compound, symmetry, case, functional, remark, "equilibrium activation energy for diffusion by the Ta vacancy mechanism, relative to its most stable site (Ta-rich limit) [eV]", "equilibrium activation energy for diffusion by the Ta vacancy mechanism, relative to its most stable site (N-rich limit) [eV]"
TaN, P-62m, "dissolved Sn, rich limits set by the pure elements or spontaneous vacancies, ignoring other compounds", RPBE on r2SCAN geometries, the same calculation in r2SCAN missed its lab check; may not be converged with the cell's size; this route is in doubt, 6.73, 4.76
Ta2N, P-31m, "dissolved Rh, rich limits set by the pure elements or spontaneous vacancies, ignoring other compounds", PBEsol on r2SCAN geometries, the same calculation in r2SCAN missed its lab check, 5.67, 4.08